Calculated properties

According to r2SCAN, Ca substituting for K (10-fold site) in K5PdO2Br [P4/mmm] (1 in 20) (remark: doubtful) has a total spin moment m_s of the cell of 0.908 μB. At the r²SCAN+D3(BJ) level, arsenic at the selenium position (site 3 of 3) in monoclinic K2Se3Te [P21/c] (1 in 12) (remark: doubtful) shows a total spin moment m_s of the cell of 0.500 μB and a maximum local spin moment of 0.151 μB. At the TPSSh level, phosphorus at the silicon position (site 8 of 10) in orthorhombic GeSi10Sn [Pmm2] (1 in 20) (remark: doubtful) shows a total spin moment m_s of the cell of 0.249 μB and a maximum local spin moment of 0.004 μB. According to HSE06, a neutral missing americium atom in fluorite-type AmO2 (24-atom cell) has a total spin moment m_s of the cell of 31 μB and a maximum local spin moment of 4.587 μB. According to vdW-DF2, a neutral B vacancy (site 1 of 5) in Al3B5N5P3 [Cm] (32-atom cell) (remark: doubtful: the moment doesn't fit the electron count, so bands are partly filled on this k-mesh) has a total spin moment m_s of the cell of 0.500 μB and a maximum local spin moment of 0.192 μB. At the r2SCAN level, cobalt at the gallium position in a sheet of GaInSTe (1 in 9) (remark: doubtful: the moment doesn't fit the electron count, so bands are partly filled on this k-mesh) shows a total spin moment m_s of the cell of 3 μB and a maximum local spin moment of 2.396 μB. At the PBEsol+SOC level, nitrogen at the oxygen position in orthorhombic ClH2LiO [Pmma] (1 in 8) shows a total spin moment m_s of the cell of 1 μB, a maximum local spin moment of 0.581 μB and a max. abs. orbital moment on a single atom of 0.001 μB. At the LDA level, Sb substituting for Te in CsRbTeSe [P3m1] (1 in 9) shows a total spin moment m_s of the cell of 1.017 μB and a maximum local spin moment of 0.245 μB.